First-principles data

Compound	Space group	Theory	Result
rhombohedral MgCdSe2	R3m	r2SCAN	lattice constant a 4.275 Å; lattice constant c 20.89 Å; density 4.439 g/cm³; mean distance to the nearest neighbour 2.594 Å
tetragonal Sc2ZrIn	P4/mmm	r2SCAN	lattice constant a 3.343 Å; lattice constant c 8.282 Å; density 5.308 g/cm³; mean distance to the nearest neighbour 3.122 Å; shortest distance from Sc to its first shell of neighbours 3.101 Å; longest distance from Sc to its first shell of neighbours 3.343 Å